Calculations on Li2IBr [P4/mmm] with r²SCAN (remark: doubtful) yield a harmonic mean of the directional hole effective masses of 0.937 m_0.
With GGA-PBE, we obtain for Sc2AsPO8 [I-4m2] a harmonic mean of the directional hole effective masses of 3.335 m_0.
With r²SCAN, we obtain for zinc blende ZnS a harmonic mean of the directional hole effective masses of 0.398 m_0 and a highest Γ-point phonon frequency of the simulation cell of 327.1 1/cm. As measured, ZnS (F-43m) has a hole mass of 0.59 m_e (zincblende, 300 K).
With GGA-PBE, we obtain for O4 Si1 Ti1 [P6<sub>3</sub>] (at 12 GPa) a harmonic mean of the directional hole effective masses of 2.048 m_0.
With GGA-PBE, we obtain for Ge6 Se1 Sn1 Te6 [Cm] (under uniaxial strain of +4.5% in the [100] direction) a harmonic mean of the directional hole effective masses of 0.269 m_0.
With GGA-PBE, we obtain for Ge1 Si2 [I-4m2] (under uniaxial strain of +1% in the [001] direction) a harmonic mean of the directional hole effective masses of 0.166 m_0.
With LDA, we obtain for Li2 O3 Si1 [Cmc2<sub>1</sub>] ((001)-plane biaxial strain: -3.6%) a harmonic mean of the directional hole effective masses of 2.865 m_0.
With GGA-PBE, we obtain for CSi2N4 [P21/m] a harmonic mean of the directional hole effective masses of 1.034 m_0.
With GGA-PBE, we obtain for mullite-type Bi<sub>2</sub>Al<sub>4</sub>O<sub>9</sub> (remark: doubtful) a harmonic mean of the directional hole effective masses of 2.124 m_0.
With LDA, we obtain for O6 Sc1 Sn2 Ta1 [Pmm2] a harmonic mean of the directional hole effective masses of 0.532 m_0.
Calculations on F7 K2 Mn2 Rb1 [I4/mmm] ((001)-plane biaxial strain: +0.5%) with GGA-PBE (remark: not the ground state) yield a harmonic mean of the directional hole effective masses of 1.255 m_0, a maximum local spin moment of 4.148 μ_B, a strain energy of 0.208 meV atom⁻¹ and a half-trace of the in-plane stress tensor (compression negative) of 0.397 GPa.
With GGA-PBE, we obtain for Hg1 Mg3 S3 Se1 [P3m1] (fixed HgCd<sub>3</sub>S<sub>3</sub>Se cell) a harmonic mean of the directional hole effective masses of 0.299 m_0, a modulus of rigidity (Hill average) of 18.63 GPa, a Young's modulus E in the Hill approximation of 47.28 GPa, a C<sub>11</sub> of 60.89 GPa and a C<sub>12</sub> of 23.98 GPa.
Calculations on AlNO4 [P63mc] with GGA-PBE (remark: doubtful) yield a harmonic mean of the directional hole effective masses of 1.764 m_0.
With LDA, we obtain for Li4 Na1 S4 Tl3 [P-43m] a harmonic mean of the directional hole effective masses of 0.657 m_0.
Calculations on Be1 S2 [Cccm] ((001)-plane biaxial strain: +4.5%) with PBE+D3 yield a harmonic mean of the directional hole effective masses of 0.311 m_0.
With PBE+D3, we obtain for Al4 As1 P2 Sb1 [Pmm2] a harmonic mean of the directional hole effective masses of 0.365 m_0.
Calculations on Na3LiFe4S8 [P1] with GGA-PBE (remark: doubtful) yield a harmonic mean of the directional hole effective masses of 1.789 m_0.
Calculations on Cd4 Mg2 Se7 Zn1 [R3m] with GGA-PBEsol yield a harmonic mean of the directional hole effective masses of 0.297 m_0.
With GGA-PBE, we obtain for C11 Si1 [Cm] a harmonic mean of the directional hole effective masses of 0.498 m_0.
With GGA-PBE, we obtain for Hf1 O9 Pb3 Ti2 [P4/mmm] a harmonic mean of the directional hole effective masses of 0.420 m_0.
Calculations on Ba2ZrSnO6 [P4/mmm] with r²SCAN yield a harmonic mean of the directional hole effective masses of 1.447 m_0.
With PBE+D3(BJ), we obtain for Ga4 S1 Se2 Te1 [P3m1] a harmonic mean of the directional hole effective masses of 0.244 m_0.
Calculations on GaAlN2 [P3m1] (-2% uniaxial strain along [1-100]) with AM05 yield a harmonic mean of the directional hole effective masses of 0.569 m_0.
Calculations on Ga3 Mg2 O8 Sc1 [Cm] with LDA (remark: doubtful) yield a harmonic mean of the directional hole effective masses of 1.089 m_0.